Computed values

We ran rev-vdW-DF2 on Zn2Pd3CdMg2 (Immm) (remark: doubtful: it includes the strain energy of another functional's geometry) and found that its alloy formation enthalpy from the Immm parent compounds Mg3Pd3Zn2 and Cd3Pd3Zn2 is -19.73 meV per atom.